* BeZnSi2P4 (I-4), temperature: 600, bands: hse06, doping: 19: r2SCAN's bands fitted to HSE06's (with spin-orbit coupling) HSE06+SOC band gap of the bands used (negative for band overlap) 1.95 eV
* Bi3InTe6 (R3m), temperature: 300, bands: hse06, doping: 19: r2SCAN's bands fitted to HSE06's (with spin-orbit coupling) HSE06+SOC band gap of the bands used (negative for band overlap) 0.03 eV
* Bi2Te2Se (R-3m), temperature: 600, bands: hse06, doping: 19: r2SCAN's bands fitted to HSE06's (with spin-orbit coupling) HSE06+SOC band gap of the bands used (negative for band overlap) 0.36 eV